Calculated properties

[r²SCAN] Ac2AgRbF8 (#47): zz component of the Ac electric-field-gradient tensor in its principal axis system = 13.5 ×10²¹ V/m², ηQ(Ac) = 0.12
[r²SCAN] Sc2Hf3Fe2 (C2/m): net magnetization = 0.0 μB per atom